Computed values

Compound	Space group	Method	Result
I2LaO2Y	Imma, No. 74	PBE+D3(BJ)	G_VRH 23.32 GPa; modulus of elasticity (Hill average) 56.84 GPa; frequency of the highest optical mode at Γ in the computed cell 544.0 cm⁻¹; mixing energy relative to LaOI and YOI in the P4/nmm structure 11.11 meV atom⁻¹; VRH Poisson's ratio 0.219
AgCu2Sn	Cmcm, No. 63	MACE-MPA-0 (machine-learned potential)	G_VRH 17.74 GPa; modulus of elasticity (Hill average) 49.82 GPa
InScTe3	Cm	SevenNet-l3i5+D3(BJ) (machine-learned potential)	G_VRH 9.10 GPa; modulus of elasticity (Hill average) 25.08 GPa
GeO4Ti	Pmmm, No. 47	MACE-MPA-0 (machine-learned potential)	G_VRH 105.5 GPa; modulus of elasticity (Hill average) 266.8 GPa